{"formula": "rock-salt titanium(III) nitride", "sg": "Fm-3m", "xc": "DFT-PBEsol", "DOS within ~0.4 eV of EF [states/eV per atom]": 0.405, "GH [GPa]": 205.9, "E_Hill [GPa]": 503.3, "elastic tensor component C11 [GPa]": 664.7, "elastic tensor component C12 [GPa]": 120.9, "elastic tensor component C44 [GPa]": 170.7, "experiment": "shear modulus = 176.2 GPa, Young's modulus = 440 GPa, C11 = 625 GPa (cubic), C12 = 165 GPa (cubic), C44 = 163 GPa (cubic)"}
{"formula": "delta-tungsten monocarbide", "xc": "DFT (r2SCAN)", "DOS within ~0.4 eV of EF [states/eV per atom]": 0.134, "intraband plasma frequency ωp (isotropic average) [eV]": 3.119, "in-plane Drude plasma frequency [eV]": 3.141, "Drude plasma frequency for light polarized along c [eV]": 3.074, "orientation-averaged ρλ product [10⁻¹⁶ Ω m²]": 28.36, "ρλ figure of merit for basal-plane transport [10⁻¹⁶ Ω m²]": 26.86}
{"formula": "B2 rhodium aluminide", "xc": "DFT-PBEsol", "DOS within ~0.4 eV of EF [states/eV per atom]": 0.321, "GH [GPa]": 107.5, "E_Hill [GPa]": 276.0, "elastic tensor component C11 [GPa]": 336.6, "elastic tensor component C12 [GPa]": 151.2, "elastic tensor component C44 [GPa]": 118.6}
{"formula": "Pd", "sg": "Fm-3m", "xc": "revPBE", "remark": "doubtful", "DOS within ~0.4 eV of EF [states/eV per atom]": 1.607}
{"formula": "body-centered cubic vanadium metal", "xc": "DFT (r2SCAN)", "DOS within ~0.4 eV of EF [states/eV per atom]": 1.516}
{"formula": "hafnium titanium carbide HfTi3C4", "sg": "Pm-3m", "xc": "DFT (r2SCAN)", "DOS within ~0.4 eV of EF [states/eV per atom]": 0.133}
{"formula": "RuAl2", "sg": "I4/mmm", "xc": "DFT (LDA)", "DOS within ~0.4 eV of EF [states/eV per atom]": 0.187}